Calculations on orthorhombic TaWAl$_{6}$ (Cmmm, no. 65) with EAM (force field) yield a volume of 16.8 Å³/atom. With PBEsol, we obtain for tetragonal MnNi$_{2}$Al$_{3}$ (P4/mmm, no. 123) a transverse speed of sound in a polycrystal of 3.765 km/s and an elastic Debye temperature of 545.5 K. With PBEsol, we obtain for a (100) slab of tetragonal ZrMo$_{4}$ (I4/m, no. 87) (film thickness 3.6 Å) a work function of 4.37 eV. With PBEsol+SOC, we obtain for orthorhombic La$_{2}$AlSi (Amm2, no. 38) (remark: without LO-TO splitting) a highest zone-center phonon of 341 cm-1. With r2SCAN, we obtain for substitutional Ag on the Mg site in tetragonal MgRhZn (I4mm, no. 107) (1/9 substitution) a density of states within about 0.4 eV of the Fermi level of 0.282 states/eV per atom. With HISS+SOC, we obtain for rhombohedral Cd$_{6}$ZnTe$_{7}$ (R3m, no. 160) a calculated widest gap near the Fermi level of 1.629 eV and a calculated gap between filled and empty levels of 1.629 eV. Calculations on monoclinic Pb$_{4}$Sn$_{4}$Se$_{3}$Te$_{5}$ (Cm, no. 8) with HISS yield a calculated widest gap near the Fermi level of 0.706 eV and a calculated gap between filled and empty levels of 0.706 eV. With PBEsol, we obtain for the (11-20) surface of Pb3Sn2Se5 (R-3m) (8.5 Å film) an electron affinity of 3.78 eV. With r2SCAN, we obtain for a (010) slab of monoclinic Mg$_{2}$Zn$_{3}$S$_{4}$Se (Cm, no. 8) (film thickness 7.8 Å) a surface energy of 0.56 J/m2. With r2SCAN, we obtain for a (110) slab of orthorhombic Sr$_{2}$PtH$_{6}$ (Cmce, no. 64) (film thickness 7.7 Å) an electron affinity of 1.70 eV. Calculations on a (11$\bar{2}$0) slab of rhombohedral MgVN$_{2}$ (R$\bar{3}$m, no. 166) (film thickness 5.8 Å) with PBEsol yield a surface energy of 2.07 J/m2. With HSE06+D3(BJ), we obtain for substitutional Cl on the S site in tetragonal Ag$_{2}$Bi$_{2}$O$_{2}$SSe (P4mm, no. 99) (1/4 substitution) a calculated widest gap near the Fermi level of 1.068 eV and a calculated gap between filled and empty levels of 0.000 eV. With rVV10, we obtain for a two-dimensional structure of rhombohedral SiSbTe₃ (R3̄, #148) (1 ML) an electron affinity of 4.15 eV. With r2SCAN, we obtain for tetragonal EuIn$_{2}$Ir$_{4}$Ge$_{4}$ (I$\bar{4}$2m, no. 121) a formation energy of -0.56 eV/atom. Calculations on the (11-20) surface of Sn3Ge4C (P3m1) (8.1 Å film) with WC yield a density of states within about 0.2 eV of the Fermi level of 0.368 states/eV per atom. With HSE06, we obtain for the (001) surface of OsSi2 (Cmce) (10.3 Å film) a calculated band gap of 0.00 eV. Measurements on bulk OsSi2 (β-FeSi2 type, orthorhombic, Cmce) find a band gap of 1.4 eV (300 K, indirect).